Computed values

Formula  Symmetry  Case  Functional  Remark  Result  lab value
orthorhombic HfTi₃O₈  C222  +1.2% uniaxial strain along [010]  PET-OMAD-S (machine-learned potential)  -  atomic volume 12 Å³ per atom  -
CdCl2  R-3m  +0.75% biaxial strain in the (0001) plane  LDA  without LO-TO splitting  highest-frequency Γ mode without LO–TO splitting 232 1/cm  -
monoclinic YScN₂  Cm  -  PET-MAD-S 1.6+D3(BJ) (machine-learned potential)  -  Hill shear modulus 138.2 GPa; E_Hill 324.2 GPa; highest Γ-point phonon frequency of the simulation cell 623.9 1/cm; energy relative to the C2/m ordering -3.689 meV atom⁻¹  -
monoclinic Ta₂WMo₂  C2/m  -  PBEsol  -  atomic volume 16 Å³ per atom  -
K2Hf2O5  Pnna  -0.75% biaxial strain in the (001) plane  WC  -  theoretical bandgap 4.4 eV  -
rhombohedral NaLiNb₂O₆  R3  at 2 GPa  PBEsol  without LO-TO splitting  highest-frequency Γ mode without LO–TO splitting 901 1/cm  -
LaYAl2O6  R32  +3.6% uniaxial strain along [11-20]  PBEsol  doubtful: the cells may differ in a second way, such as a distortion that only some of them made, so their differences needn't come from the stated change  theoretical minimum vertical band gap 4.311 eV  -
trigonal HfSnS₂Se₂  P3m1  -2.25% uniaxial strain along [11-20], other dimensions held  r²SCAN+D3(BJ)  -  ⟨d_NN⟩ 2.587 Å; smallest first-neighbour distance of hafnium 2.534 Å; maximum first-shell bond length around hafnium 2.674 Å  -
rhombohedral KO₃Br  R3m  +1.6% uniaxial strain along [1-100]  PBE  -  E_strain 0.295 meV atom⁻¹; axial stress under uniaxial loading (tensile positive) 0.428 GPa  -
Nb₅S₈  -  2D sheet, +1.6% biaxial strain in its plane  PBE  -  ⟨d_NN⟩ 2.486 Å; thickness d from the bottommost to the topmost atom 9.505 Å; smallest first-neighbour distance of niobium 2.465 Å; maximum first-shell bond length around niobium 2.544 Å  -
tetragonal K₂SbBiO₆  P4/mmm  at 4 GPa  WC  -  density of states N(E) averaged over approximately E_F ± 0.2 eV 0.353 states/eV per atom  -
Zr3GeO8  C2/m  -  MACE-MPA-0+D3(BJ) (machine-learned potential)  -  Hill shear modulus 86.76 GPa; E_Hill 225.5 GPa; Voigt-Reuss-Hill Poisson ratio ν_VRH 0.300; v_L (polycrystal) 7.503 km/s; isotropic aggregate V_S 4.012 km/s; Debye temperature from elastic constants 579.9 K  -
SnGe3Te4  C2/m  -  PBEsol  -  a-axis length 14.05 Å; lattice parameter b 4.233 Å; unit-cell parameter c 7.350 Å; density 6.537 g/cc; ⟨d_NN⟩ 2.951 Å; β (conventional cell) 100.2 °  -
smithsonite (zinc(II) carbonate)  -  at 20 GPa  PBE  -  electron effective mass m* 0.75 m_0  -
monoclinic Ti₈CN₃  P2/m  at 12 GPa  r2SCAN  -  maximum first-shell bond length around titanium 2.067 Å; relative volume change -5.027 %  -
Sr2InVS6  Pmm2  -  r2SCAN  -  heat of formation -1.4 eV atom⁻¹  -
molybdenum dioxydibromide (MoO₂Br₂)  -  2D sheet, -0.5% biaxial strain in its plane  PBEsol  -  theoretical minimum vertical band gap 1.355 eV  -
trigonal Ga₂AlN₃  P3m1  +1.6% uniaxial strain along [0001]  PBEsol  -  mean transverse normal strain -0.259 %  -
monoclinic CoAu₂Cu₃  P2/m  -  PBE  -  density of states N(E) averaged over approximately E_F ± 0.2 eV 0.598 states/eV per atom; spin polarization near the Fermi level -52.24 %; maximum local spin moment 1.653 μ_B  -
triclinic Mo₆PbSe₄S₄  P1̄  +1% biaxial strain in the (001) plane  PBEsol  doubtful: the average over energy may be far from the value at the Fermi level itself, and can even change the other way  density of states N(E) averaged over approximately E_F ± 0.4 eV 0.453 states/eV per atom  -
monoclinic Pt₂GeSi  P2₁  -  PET-OMat-S (machine-learned potential)  -  Hill shear modulus 39.35 GPa; E_Hill 109.0 GPa  -
M-yttrium orthotantalate  -  -  PBEsol  -  E − E(P4̄m2) -197.7 meV atom⁻¹  -
cubic diamond (carbon)  -  +1% biaxial strain in the (110) plane  AIREBO (force field)  without LO-TO splitting  highest-frequency Γ mode without LO–TO splitting 1605 1/cm  unstrained C (diamond, Fd-3m): highest zone-centre phonon 1332 cm⁻¹ (single crystal, T2g, Raman)
Fe4RhCo3  P4/mmm  at 9 GPa  optB86b-vdW  -  net magnetic moment μ 2.1 μB per atom  -